Lithium on the antimony site (site 2 of 3) in trigonal SbTe (No. 164) (with 16.7% lithium) was studied in HSE06+D3(BJ), where its calculated energy separation between the highest filled and lowest empty states equals 0.000 eV.
A neutral Cu-on-Se antisite in Sr2Cu2SSeF2 (P4mm) (32-atom cell) was studied in GGA-PBEsol, where its calculated energy separation between the highest filled and lowest empty states equals 0.000 eV.
Within GGA-PBEsol, a neutral Zn vacancy (site 3 of 3) in CsCdZn3As3 (Pmm2) (32-atom cell) is found to have a calculated energy separation between the highest filled and lowest empty states of 0.000 eV.
Hafnium on the tungsten site in tetragonal tungsten oxide WO3 (No. 129) (with 25% hafnium) was studied in HSE, where its calculated energy separation between the highest filled and lowest empty states equals 0.000 eV, its M_tot per cell equals 2 μ_B and its largest local magnetic moment (spin contribution) equals 0.831 μ_B.
Within PBE0, Co substituting for Si in Ba3SiO5 (I4/mcm) (1 in 4) is found to have a calculated energy separation between the highest filled and lowest empty states of 2.992 eV, a M_tot per cell of 5 μ_B and a largest local magnetic moment (spin contribution) of 3.152 μ_B.
Bismuth on the selenium site (next to 3 Ga) in a sheet of gallium aluminum selenide GaAlSe2 (with 25% bismuth) was studied in HSE, where its calculated energy separation between the highest filled and lowest empty states equals 0.000 eV.
Pb6Se5Te (Pmmm) was studied in GGA-PBEsol, where its calculated energy separation between the highest filled and lowest empty states equals 0.036 eV.
Al substituting for Sn in SnGe7 (P-4m2) (1 in 4) was studied in optB88-vdW, where its calculated energy separation between the highest filled and lowest empty states equals 0.000 eV.
monoclinic Ga2In4Se3Te3 (No. 8) was studied in rVV10, where its calculated energy separation between the highest filled and lowest empty states equals 0.120 eV.
Titanium on the hafnium site in tetragonal HfZr4Zn5 intermetallic (No. 123) (1 of 4 replaced) was studied in DFT-LDA, where its calculated energy separation between the highest filled and lowest empty states equals 0.000 eV.
Within HSE, chromium on the tantalum site in M-GdO4Ta (1 of 4 replaced) is found to have a calculated energy separation between the highest filled and lowest empty states of 2.557 eV, a M_tot per cell of 29 μ_B and a largest local magnetic moment (spin contribution) of 6.954 μ_B.
Within r²SCAN, the neutral silicon vacancy in orthorhombic Cu2FeSe4Si (No. 42) (simulation box of 32 atoms) (remark: doubtful: the moment doesn't fit the electron count, so bands are partly filled on this k-mesh) is found to have a calculated energy separation between the highest filled and lowest empty states of 0.000 eV.
Within DFT-LDA, antimony on the selenium site in tetragonal Pb2SSe (No. 123) ((001)-oriented, in-plane biaxial strain of +0.75%, 1 of 8 sites doped) is found to have a calculated energy separation between the highest filled and lowest empty states of 0.000 eV.
Mn substituting for Sn in rock-salt SnSe (Fm-3m) (1 in 16) was studied in HSE (remark: doubtful: the moment doesn't fit the electron count, so bands are partly filled on this k-mesh), where its calculated energy separation between the highest filled and lowest empty states equals 0.000 eV, its M_tot per cell equals 5.25 μ_B and its largest local magnetic moment (spin contribution) equals 4.544 μ_B.
Within WC, AgCuCdSiSe4 (I-4) is found to have a calculated energy separation between the highest filled and lowest empty states of 0.176 eV.
Within r²SCAN, iodine on the sulfur site (site 1 of 6) in monoclinic CdS6Se2Zn7 (No. 8) (1 of 12 replaced) is found to have a calculated energy separation between the highest filled and lowest empty states of 0.000 eV.
Iridium on the platinum site in 1T-PtS2 (1 of 9 replaced) was studied in GFN1-xTB (tight binding), where its calculated energy separation between the highest filled and lowest empty states equals 0.000 eV.
Within GGA-PBEsol, iron on the gallium site (site 8 of 8) in triclinic As3Ga4Sb (No. 1) (1 of 16 replaced) (remark: doubtful: the moment doesn't fit the electron count, so bands are partly filled on this k-mesh) is found to have a calculated energy separation between the highest filled and lowest empty states of 0.000 eV.
monoclinic As10B23Hg2P10Sb5 (No. 5) (far configuration) was studied in r²SCAN, where its calculated energy separation between the highest filled and lowest empty states equals 0.171 eV.
Within HSE, the neutral phosphorus vacancy in CrVO4-type O4PV (simulation box of 36 atoms) (remark: not the ground state) is found to have a calculated energy separation between the highest filled and lowest empty states of 0.515 eV, a M_tot per cell of 7 μ_B and a largest local magnetic moment (spin contribution) of 1.284 μ_B.
Within HSE, CuInSi2O6 (R3) is found to have a calculated energy separation between the highest filled and lowest empty states of 2.113 eV.
Antimony on the selenium site (next to 3 Cd and 1 Mg) in tetragonal magnesium cadmium zinc selenide MgCd6ZnSe8 (No. 111) (1 of 16 replaced) was studied in rev-vdW-DF2, where its calculated energy separation between the highest filled and lowest empty states equals 0.000 eV.
Niobium on the zinc site in cubic zinc oxide ZnO2 (No. 205) (1 of 8 replaced) was studied in HSE, where its calculated energy separation between the highest filled and lowest empty states equals 1.813 eV, its M_tot per cell equals 3 μ_B and its largest local magnetic moment (spin contribution) equals 0.792 μ_B.
Gallium on the germanium site (next to 1 S and 5 Te) in monoclinic Ge6SSeTe4 (No. 6) (1 of 24 replaced) was studied in DFT-LDA, where its calculated energy separation between the highest filled and lowest empty states equals 0.000 eV.